First-principles data

Formula	Space group	Theory	Result
Cs2(UO2)2(SO4)3	P-421m	r²SCAN	sulfur 3p occupation number per atom 1.2; barycentre of the filled part of the S 3p band referenced to the valence band edge E$_v$ -6.08 eV; oxygen 2p occupation number per atom 4.7; barycentre of the filled part of the O 2p band referenced to the valence band edge E$_v$ -2.69 eV
Sr2RhZn3Ga4	P-4m2	r²SCAN	gallium 4p occupation number per atom 2.8; occupied Ga 4p band center relative to the Fermi level -2.60 eV
CsRbAlF$_6$	P3m1	r²SCAN	cesium 5p occupation number per atom 5.9; occupied Cs 5p band center relative to the Fermi level -3.88 eV; rubidium 4p occupation number per atom 6.0; occupied Rb 4p band center relative to the Fermi level -6.85 eV; aluminum 3p occupation number per atom 0.5; occupied Al 3p band center relative to the Fermi level -2.80 eV
ScIrPtIn	I$\bar{4}$m2	r²SCAN	indium 5s occupation number per atom 1.2; occupied In 5s band center relative to the Fermi level -6.80 eV; indium 5p occupation number per atom 2.3; occupied In 5p band center relative to the Fermi level -3.88 eV
NaSm$_3$SiS$_7$	P6$_3$	r²SCAN	samarium 5d occupation number per atom 1.8; silicon 3p occupation number per atom 2.2; sulfur 3p occupation number per atom 4.8; barycentre of the filled part of the S 3p band referenced to the valence band edge E$_v$ -2.03 eV
LiNp4O12	P-1	r2SCAN+U	neptunium 6d occupation number per atom 1.5; barycentre of the filled part of the Np 6d band referenced to the valence band edge E$_v$ -3.82 eV; neptunium 5f occupation number per atom 3.6; barycentre of the filled part of the Np 5f band referenced to the valence band edge E$_v$ -1.87 eV; oxygen 2p occupation number per atom 4.4; barycentre of the filled part of the O 2p band referenced to the valence band edge E$_v$ -2.88 eV
HfRhIn$_5$	P4/mmm	r²SCAN	hafnium 5d occupation number per atom 3.2; occupied Hf 5d band center relative to the Fermi level -2.47 eV; rhodium 4d occupation number per atom 8.5; occupied Rh 4d band center relative to the Fermi level -2.72 eV; indium 5s occupation number per atom 1.0; occupied In 5s band center relative to the Fermi level -6.33 eV
Ni$_3$PdO	Pm$\bar{3}$m	r²SCAN	nickel 3d occupation number per atom 8.7; occupied Ni 3d band center relative to the Fermi level -1.82 eV; palladium 4d occupation number per atom 9.4; occupied Pd 4d band center relative to the Fermi level -2.78 eV; oxygen 2p occupation number per atom 5.0; occupied O 2p band center relative to the Fermi level -8.23 eV
Ti$_7$TaN$_8$	Fm$\bar{3}$m	r²SCAN	titanium 3d occupation number per atom 2.5; occupied Ti 3d band center relative to the Fermi level -4.04 eV; tantalum 5d occupation number per atom 3.1; occupied Ta 5d band center relative to the Fermi level -5.12 eV; nitrogen 2p occupation number per atom 4.2; occupied N 2p band center relative to the Fermi level -5.77 eV
Ag$_3$Te$_2$Se$_4$	C2/m	r2SCAN+rVV10	silver 4d occupation number per atom 9.7; occupied Ag 4d band center relative to the Fermi level -4.03 eV; tellurium 5s occupation number per atom 1.9; occupied Te 5s band center relative to the Fermi level -11.39 eV; tellurium 5p occupation number per atom 3.7; occupied Te 5p band center relative to the Fermi level -3.31 eV
SrTaON$_2$	C2/m	r²SCAN	tantalum 5d occupation number per atom 2.8; barycentre of the filled part of the Ta 5d band referenced to the valence band edge E$_v$ -4.07 eV; oxygen 2p occupation number per atom 5.0; barycentre of the filled part of the O 2p band referenced to the valence band edge E$_v$ -3.80 eV; nitrogen 2p occupation number per atom 4.1; barycentre of the filled part of the N 2p band referenced to the valence band edge E$_v$ -3.50 eV
Hf$_3$Zr$_3$FeAl$_2$	P$\bar{6}$2m	r²SCAN	hafnium 5d occupation number per atom 3.0; occupied Hf 5d band center relative to the Fermi level -1.53 eV; zirconium 4d occupation number per atom 3.1; occupied Zr 4d band center relative to the Fermi level -1.65 eV; iron 3d occupation number per atom 6.9; occupied Fe 3d band center relative to the Fermi level -1.95 eV
Tl$_2$PbMnO$_6$	R3	r²SCAN	lead 6p occupation number per atom 0.9; barycentre of the filled part of the Pb 6p band referenced to the valence band edge E$_v$ -3.89 eV; manganese 3d occupation number per atom 4.8; barycentre of the filled part of the Mn 3d band referenced to the valence band edge E$_v$ -3.57 eV; oxygen 2p occupation number per atom 4.9; barycentre of the filled part of the O 2p band referenced to the valence band edge E$_v$ -3.10 eV
Co2HoSi2	I4/mmm, tetragonal	r²SCAN	holmium 5d occupation number per atom 2.3; occupied Ho 5d band center relative to the Fermi level -3.18 eV; cobalt 3d occupation number per atom 8.0; occupied Co 3d band center relative to the Fermi level -2.19 eV; silicon 3p occupation number per atom 3.0; occupied Si 3p band center relative to the Fermi level -3.83 eV
Rb$_2$Ce(BO$_3$)$_2$	R$\bar{3}$m	r²SCAN	boron 2p occupation number per atom 1.0; barycentre of the filled part of the B 2p band referenced to the valence band edge E$_v$ -4.11 eV; oxygen 2p occupation number per atom 4.9; barycentre of the filled part of the O 2p band referenced to the valence band edge E$_v$ -2.54 eV
CdNpVO6	C2/c	r2SCAN+U	vanadium 3d occupation number per atom 2.9; barycentre of the filled part of the V 3d band referenced to the valence band edge E$_v$ -4.39 eV; oxygen 2p occupation number per atom 4.7; barycentre of the filled part of the O 2p band referenced to the valence band edge E$_v$ -3.30 eV
Cs$_2$Ge$_3$I$_8$	C2/m	r2SCAN+rVV10	cesium 5p occupation number per atom 6.0; barycentre of the filled part of the Cs 5p band referenced to the valence band edge E$_v$ -7.90 eV; germanium 4s occupation number per atom 2.0; barycentre of the filled part of the Ge 4s band referenced to the valence band edge E$_v$ -6.28 eV; germanium 4p occupation number per atom 1.8; iodine 5p occupation number per atom 5.3
ordered Sc$_2$Te$_{2.5}$Se$_{0.5}$	C2/m	r2SCAN+rVV10	scandium 3d occupation number per atom 1.7; occupied Sc 3d band center relative to the Fermi level -2.57 eV; tellurium 5s occupation number per atom 1.8; occupied Te 5s band center relative to the Fermi level -10.78 eV; tellurium 5p occupation number per atom 4.6; occupied Te 5p band center relative to the Fermi level -2.30 eV
SrSc(BO3)2	R-3	r²SCAN	scandium 3d occupation number per atom 1.1; occupied Sc 3d band center relative to the Fermi level -3.10 eV; boron 2p occupation number per atom 1.0; occupied B 2p band center relative to the Fermi level -4.18 eV; oxygen 2p occupation number per atom 4.9; occupied O 2p band center relative to the Fermi level -2.58 eV
Ba$_2$Pd$_4$InGa$_3$	P$\bar{4}$m2	r²SCAN	indium 5p occupation number per atom 2.0; occupied In 5p band center relative to the Fermi level -2.92 eV; gallium 4s occupation number per atom 1.4; occupied Ga 4s band center relative to the Fermi level -6.19 eV; gallium 4p occupation number per atom 2.2; occupied Ga 4p band center relative to the Fermi level -2.51 eV
Lu2Se3	Fddd	r2SCAN+rVV10	lutetium 5d occupation number per atom 1.9; lutetium 4f occupation number per atom 14; barycentre of the filled part of the Lu 4f band referenced to the valence band edge E$_v$ -4.38 eV; selenium 4p occupation number per atom 4.6; barycentre of the filled part of the Se 4p band referenced to the valence band edge E$_v$ -2.15 eV
C10H12N2O5S	P21	r2SCAN+rVV10	carbon 2p occupation number per atom 2.7; barycentre of the filled part of the C 2p band referenced to the valence band edge E$_v$ -4.42 eV; hydrogen 1s occupation number per atom 0.6; barycentre of the filled part of the H 1s band referenced to the valence band edge E$_v$ -5.63 eV; oxygen 2p occupation number per atom 4.7; barycentre of the filled part of the O 2p band referenced to the valence band edge E$_v$ -3.34 eV
C$_5$H$_{12}$ClN$_3$O$_2$	P2$_1$	r2SCAN+rVV10	carbon 2p occupation number per atom 2.5; barycentre of the filled part of the C 2p band referenced to the valence band edge E$_v$ -4.97 eV; hydrogen 1s occupation number per atom 0.6; barycentre of the filled part of the H 1s band referenced to the valence band edge E$_v$ -6.03 eV; oxygen 2p occupation number per atom 4.7; barycentre of the filled part of the O 2p band referenced to the valence band edge E$_v$ -2.68 eV
Hf$_2$NiAs$_2$	P6$_3$/mmc	r²SCAN	hafnium 5d occupation number per atom 3.2; occupied Hf 5d band center relative to the Fermi level -3.56 eV; nickel 3d occupation number per atom 8.9; occupied Ni 3d band center relative to the Fermi level -2.72 eV; arsenic 4s occupation number per atom 1.5; occupied As 4s band center relative to the Fermi level -12.81 eV
Ni3ZnGa2	P4/mmm	r²SCAN	gallium 4p occupation number per atom 2.5; occupied Ga 4p band center relative to the Fermi level -4.74 eV
Sc$_5$Au$_2$Sb	I4/mcm	r²SCAN	scandium 3d occupation number per atom 1.9; occupied Sc 3d band center relative to the Fermi level -1.61 eV; gold 5d occupation number per atom 9.5; occupied Au 5d band center relative to the Fermi level -5.32 eV; antimony 5s occupation number per atom 1.6; occupied Sb 5s band center relative to the Fermi level -10.03 eV
Bi$_4$MgO$_9$	P2/c	r²SCAN	bismuth 6s occupation number per atom 1.4; barycentre of the filled part of the Bi 6s band referenced to the valence band edge E$_v$ -8.56 eV; bismuth 6p occupation number per atom 1.2; barycentre of the filled part of the Bi 6p band referenced to the valence band edge E$_v$ -3.79 eV; oxygen 2p occupation number per atom 5.0; barycentre of the filled part of the O 2p band referenced to the valence band edge E$_v$ -2.32 eV
In4Pt4Dy	P63/mmc, hexagonal	r²SCAN	indium 5p occupation number per atom 2.0; occupied In 5p band center relative to the Fermi level -3.72 eV
K$_2$PuBr$_4$Cl$_2$	C2/m	r2SCAN+U	potassium 3p occupation number per atom 6.0; barycentre of the filled part of the K 3p band referenced to the valence band edge E$_v$ -12.10 eV; plutonium 6d occupation number per atom 2.3; plutonium 5f occupation number per atom 4.9; barycentre of the filled part of the Pu 5f band referenced to the valence band edge E$_v$ -1.55 eV; bromine 4p occupation number per atom 5.4
LaInTe$_2$	R$\bar{3}$m	r2SCAN+rVV10	tellurium 5s occupation number per atom 1.7; barycentre of the filled part of the Te 5s band referenced to the valence band edge E$_v$ -11.29 eV; tellurium 5p occupation number per atom 4.4; barycentre of the filled part of the Te 5p band referenced to the valence band edge E$_v$ -2.85 eV
C26H20N2O2S4	P-1	r2SCAN+rVV10	carbon 2p occupation number per atom 2.7; barycentre of the filled part of the C 2p band referenced to the valence band edge E$_v$ -5.39 eV; hydrogen 1s occupation number per atom 0.7; barycentre of the filled part of the H 1s band referenced to the valence band edge E$_v$ -5.82 eV; oxygen 2p occupation number per atom 4.6; barycentre of the filled part of the O 2p band referenced to the valence band edge E$_v$ -4.58 eV
Y$_2$Au$_2$In	P4/mbm	r²SCAN	yttrium 4d occupation number per atom 2.1; occupied Y 4d band center relative to the Fermi level -2.59 eV; gold 5d occupation number per atom 9.5; occupied Au 5d band center relative to the Fermi level -5.17 eV; indium 5s occupation number per atom 1.3; occupied In 5s band center relative to the Fermi level -5.55 eV